DFT results

Task: estimate the r2SCAN meta-GGA result for Os5ZnGe4 (P4/mmm).
Answer: ρ 15.70 g/cc, E_compound − E_competing phases 273 meV/atom, cohesive energy of the solid 5.53 eV per atom and electronic density of states at the Fermi level N(EF) 0.53 per eV per atom

Task: estimate the r2SCAN meta-GGA result for L21 InCu2Ce.
Answer: ρ 8.28 g/cc, E_compound − E_competing phases 32 meV/atom, cohesive energy of the solid 3.83 eV per atom and electronic density of states at the Fermi level N(EF) 0.82 per eV per atom

Task: estimate the r2SCAN meta-GGA result for Ba2Hf3O8 (C2/m).
Answer: ρ 7.31 g/cc, E_compound − E_competing phases 104 meV/atom and cohesive energy of the solid 7.11 eV per atom

Q: What does r2SCAN meta-GGA give for MoW2 (Fmmm)?
A: The ρ is 16.15 g/cc, the E_compound − E_competing phases is 5 meV/atom and the electronic density of states at the Fermi level N(EF) is 0.42 per eV per atom.